Calculated properties

In$_3$AlB$_2$N$_6$ (Cm, no. 8)
functional: rev-vdW-DF2
mean first-shell distance at the In site: 2.174 Å

InBN2 (Cm)
functional: rVV10
remark: doubtful: the result may have an error that comes from the set-up or the analysis
mean first-shell distance at the In site: 2.276 Å

In$_2$NP (Cm, no. 8)
functional: DFT-PBEsol
remark: doubtful: the result may have an error that comes from the set-up or the analysis
mean first-shell distance at the In site: 2.319 Å

InAlO$_3$ (R3, no. 146)
functional: DFT-PBE
remark: doubtful: the result may have an error that comes from the set-up or the analysis
mean first-shell distance at the In site: 2.166 Å

In$_3$N$_2$P (P3m1, no. 156)
functional: DFT-PBEsol
remark: doubtful: the result may have an error that comes from the set-up or the analysis
mean first-shell distance at the In site: 2.256 Å

ordered In$_{1.5}$Al$_{0.5}$O$_3$ (Cm, no. 8)
functional: DFT-PBE
mean first-shell distance at the In site: 2.139 Å